r2SCAN+D4 gives the rhombohedral Bi2Se3(0001) surface an ionization energy of 5.91 eV.
r2SCAN+U predicts that Y2CrSbO7 (Imma) has a free path beyond which half of the heat is carried at 300 K by the Boltzmann equation in r2SCAN+U of 29.4 nm, a share of the heat-carrying phonons' scattering that is by four-phonon collisions at 300 K by the Boltzmann equation in r2SCAN+U of 17.7 % and a rise in the lattice thermal conductivity in r2SCAN+U at 300 K with one isotope of each element of 0.09 %.
r2SCAN meta-GGA gives Na2ZnS2 (Ibam) a shear modulus of 16 GPa and a Young's modulus of 41 GPa.
r2SCAN meta-GGA predicts that Y4GeTe3 (Pm-3m) has a shear modulus of 40 GPa and a Young's modulus of 100 GPa.